amorphous InGaZnO4 with a low mass density of 4.75 g cm⁻³, In atom (bonded to 5 O; 3.75 Å from the defect) at an O vacancy (charge 0; the missing O was bonded to 2 Ga and 1 Zn; nearest metals Ga at 2.1 Å, Ga at 2.4 Å, Zn at 2.6 Å, In at 3.6 Å and In at 3.6 Å) by r2SCAN meta-GGA (remark: such values missed their lab check, which had only other elements; a learned potential made the glass) => ¹¹⁵In quadrupolar coupling constant C_Q 279 MHz, quadrupolar asymmetry 0.28